Compound & Space group & Method & Mean Bader charge (Ag) [e] & Mean Bader charge (C) [e] & Mean Bader charge (O) [e] \\
\hline
Ag1 C2 O2 & P2$_{1}$/c & r2SCAN+rVV10 & 0.73 & 0.86 & -1.23 \\